Simulation summary

1. tetragonal Ti2ZnSrN4 [P4mm]: MACE-MPA-0+D3(BJ) (machine-learned potential) ΔE_f -1.07 eV atom⁻¹
2. RbLiCuAs [P21/m], +1% biaxial strain in the (001) plane: DSH calculated minimum vertical band gap 2.149 eV
3. trigonal CoRuAcO6 [P-31m]: r2SCAN ΔE_f -1.87 eV atom⁻¹
4. tetragonal HgBeSiSe4 [I-4]: PBEsol calculated bandgap energy 1.26 eV
5. trigonal Al6Pt2CoRu [P3m1]: HSE12 density of states N(E) averaged over approximately E_F ± 0.2 eV 0.421 states/eV per atom
6. orthorhombic C2N2S2Se [Pnma], at 1 gigapascals: N12 harmonic average of the effective mass of holes over crystal directions 2.222 m_0
7. trigonal IrBaSiO6 [P312], shear strain of +6.75% between the [0001] and [11-20] directions: r²SCAN+rVV10 net magnetic moment μ 0.33 μB/atom
8. monoclinic NiSc5 [C2/m]: LDA density of states N(E) averaged over approximately E_F ± 0.2 eV 1.443 states/eV per atom